At the r²SCAN+rVV10 level, Rh4As4SeS3 in R3 (remark: doubtful: it includes the strain energy of another functional's geometry) shows a ΔE_mix vs. P213 RhAsS and P213 RhAsSe of 9.616 meV per atom.